crystal	symmetry	case	method	remark	result
Ta5N6	P63/mcm	interstitial Ni	DFT (r2SCAN)	-	Bader charge of Ni 0.49 e; magnetic moment of Ni 0 μB; relaxation volume 5.2 Å³; shortest Ni-N distance 1.90 Å
bare (010) surface of NiSi (space group Pnma, b < a and b < c)	-	surface Ni atom (bonded to 3 Si, and to Si of the adsorbate; 0.1 Å below the adsorbate-free surface's top heavy atom) beside intact adsorbed SiH2, coverage 0.89 per nm²	r2SCAN on r2SCAN+rVV10 geometries	the thin slab distorts; the surface is metastable, as it has a lower form; at best metastable, as a reacted form is lower; a bond of the surface opens	Bader charge of Ni (ground state) -0.48 e; Bader charge of Ni (with the core hole, counting its charge) -0.11 e